Q: What does TASK give for V_O–N complex near the a-HfO2/a-In3GaZn2O8 interface (z = 0.5 Å into amorphous In3GaZn2O8, with z = 0 at interface 1) (remark: one site in one model; shallow levels aren't counted; includes a wider rearrangement of the stack)?
A: The stable charge state at the VBM of amorphous In3GaZn2O8 is 3 e and the stable charge state at the CBM of amorphous In3GaZn2O8 is -1 e.